1. m-hafnia, Ti at the Hf position neighboring a Li interstitial defect (Ti_Hf–Li_i), in its lowest form at each charge: DFT-r2SCAN (remark: the supercell may bias an open shell's anisotropy; not checked against measurements) lowest principal value of the elastic dipole (positive if it expands the crystal) (charge -1, Fermi level at the valence band top) -1.6 eV, middle principal value of the elastic dipole (positive if it expands the crystal) (charge -1, Fermi level at the valence band top) 0.6 eV, highest principal value of the elastic dipole (positive if it expands the crystal) (charge -1, Fermi level at the valence band top) 10.3 eV
2. 2H-aluminum nitride, O at the N position neighboring Zr at the Al position (ON–ZrAl), in its lowest form at each charge: DD-r²SCAN (remark: not checked against measurements) lowest principal value of the elastic dipole (positive if it expands the crystal) (charge +1, Fermi level at the valence band top) 10.4 eV, middle principal value of the elastic dipole (positive if it expands the crystal) (charge +1, Fermi level at the valence band top) 10.5 eV, highest principal value of the elastic dipole (positive if it expands the crystal) (charge +1, Fermi level at the valence band top) 12.8 eV
3. zircon-type hafnium orthosilicate, Ni at the Hf position (NiHf), in its lowest form at each charge: DFT-HSE06 (remark: the supercell may bias an open shell's anisotropy; not checked against measurements) lowest principal value of the elastic dipole (positive if it expands the crystal) (charge -2, Fermi level at the valence band top) 1.9 eV, middle principal value of the elastic dipole (positive if it expands the crystal) (charge -2, Fermi level at the valence band top) 2.3 eV, highest principal value of the elastic dipole (positive if it expands the crystal) (charge -2, Fermi level at the valence band top) 11.0 eV
4. hexagonal germania, La interstitial defect (La_i), in the lowest form on its migration path: DFT-PBEsol (remark: a rival form or path lies close; depends on the cell's size; not checked against measurements) lowest principal value of the elastic dipole (positive if it expands the crystal) (charge +3, Fermi level at the valence band top) -0.6 eV, middle principal value of the elastic dipole (positive if it expands the crystal) (charge +3, Fermi level at the valence band top) 5.6 eV, highest principal value of the elastic dipole (positive if it expands the crystal) (charge +3, Fermi level at the valence band top) 11.6 eV